{"formula": "scheelite-type NaLaW2O8", "sg": "I-4, no. 82", "xc": "HSE", "magnetic moment per atom [Bohr magnetons per atom]": 0.00}
{"formula": "HfGeO4", "sg": "I41/a", "xc": "GGA-PBEsol", "depth of the electron polaron eigenvalue below the CBM from the polaron equations [eV]": 1.68, "largest single-atom displacement induced by the self-trapped electron [Å]": 0.120, "root-mean-square radius of the electron polaron [Å]": 2.8, "electron self-trapping energy from the polaron equations [eV]": 0.41, "hole polaron level above the valence band maximum (polaron equations) [eV]": 1.41, "maximum ionic displacement upon hole self-trapping [Å]": 0.13}
{"formula": "AuI2", "sg": "C2/m", "xc": "r2SCAN+rVV10", "magnetic moment per atom [Bohr magnetons per atom]": 0.00}
{"formula": "Ge2SiS6", "sg": "C2/c, no. 15", "xc": "r2SCAN+rVV10", "magnetic moment per atom [Bohr magnetons per atom]": 0.00}